r2SCAN meta-GGA run on wurtzite-structure Al0.67Sc0.33N with 8.33% of its cation sites occupied by Y, stress-free, one quasi-random Al28Sc16Y4N48 cell, lowest unconstrained path found for polarization reversal in 48 formula units (remark: not checked against measurements) finished: energy barrier for polarization reversal = 62.3 meV per formula unit
r2SCAN+rVV10 run on strontium-doped HfO2 in the polar Pca2_1 phase, Sr on 3.12% of cation sites with compensating V_O on 1.56% of O sites, (111) film at -2% biaxial strain, one quasi-random Hf31SrO63 cell, lowest unconstrained path found for polarization reversal in 32 formula units (remark: not checked against measurements) finished: energy barrier for polarization reversal = 29.3 meV per formula unit
DFT-LDA run on polar orthorhombic (Pca21) HfO2 with uncompensated vacancies on 1.56% of the O sites, stress-free, Hf32O63 cell, uniform polarization reversal through the tetragonal structure (remark: not checked against measurements) finished: energy barrier for polarization reversal = 77.4 meV per formula unit, ΔE between final and initial polarization states, E_final − E_initial, with dopants kept on their original sites = 0.1 meV per formula unit, half the switched polarization along c = 57.6 μC/cm²
r2SCAN meta-GGA run on polar orthorhombic (Pca21) Hf0.5Zr0.5O2 with Ce on 6.25% of the cation sites, stress-free, one quasi-random Hf15Zr15Ce2O64 cell, lowest unconstrained path found for polarization reversal in 32 formula units (remark: not checked against measurements; its saddle is one of uniform reversal) finished: energy barrier for polarization reversal = 49.4 meV per formula unit
r2SCAN meta-GGA run on wurtzite-structure Al0.75Sc0.25N with 12.5% of its cation sites occupied by Lu, stress-free, one quasi-random Al30Sc12Lu6N48 cell, lowest unconstrained path found for polarization reversal in 48 formula units (remark: not checked against measurements) finished: energy barrier for polarization reversal = 59.0 meV per formula unit
DFT (PBEsol) run on wurtzite GaN with hafnium substituted on 18.8% of cation sites and a compensating cation-vacancy concentration of 6.25% of cation sites, stress-free, one quasi-random Ga36Hf9N48 cell, lowest unconstrained path found for polarization reversal in 48 formula units (remark: not checked against measurements) finished: energy barrier for polarization reversal = 63.9 meV per formula unit
r2SCAN meta-GGA run on wurtzite-structure GaN with 25% of its cation sites occupied by Dy, stress-free, one quasi-random Ga36Dy12N48 cell, uniform polarization reversal through the layered hexagonal structure (remark: not checked against measurements) finished: energy barrier for polarization reversal = 327.8 meV per formula unit, ΔE between final and initial polarization states, E_final − E_initial, with dopants kept on their original sites = 9.3 meV per formula unit, half the switched polarization along c = 113.9 μC/cm²
DFT-LDA run on polar o-Hf0.5Zr0.5O2 co-doped on the cation sublattice with In (6.25%) and Ta (6.25%), stress-free, one quasi-random Hf14Zr14In2Ta2O64 cell, uniform polarization reversal with oxygen crossing the cation planes, through Pbcm (remark: not checked against measurements) finished: energy barrier for polarization reversal = 143.6 meV per formula unit, ΔE between final and initial polarization states, E_final − E_initial, with dopants kept on their original sites = 0.6 meV per formula unit, half the switched polarization along c = 67.1 μC/cm²